Simulation summary

1. Nd2 Pd1 Si3 (space group P6/mmm): r2SCAN, with a core hole mean Pd 3d5/2 BE (with core hole) 336.92 eV, largest Pd 3d5/2 core-level shift between any two sites 0.00 eV
2. Lu2 Pd1 Si3 (space group C222₁): r2SCAN, with a core hole mean Pd 3d5/2 BE (with core hole) 337.31 eV, largest Pd 3d5/2 core-level shift between any two sites 0.00 eV
3. Ra7BaPd2Te2 (space group P3m1), element: Pd: r2SCAN, with a core hole mean Pd 3d5/2 BE (with core hole) 336.27 eV